DFT (LDA) predicts that C6H5FN2 [P-1] has a ΔEf of -0.26 eV per atom.
RPA@r2SCAN gives Nb4GaC2As [P-6m2] a ΔEf of -0.68 eV per atom.
DFT-r2SCAN gives InCu2Sb [P2_1/m] a ΔEf of 0.05 eV per atom.
rev-vdW-DF2 predicts that Rb3AlF6 [I4/m] (remark: doubtful: it includes the strain energy of another functional's geometry) has a ΔEf of -3.25 eV per atom.